DFT results

AlGaNP in Pm, 1 + 1 superlattice by DFT (PBE) → mean distance from Al to its nearest neighbour 1.963 Å, mean distance from Ga to its nearest neighbour 2.069 Å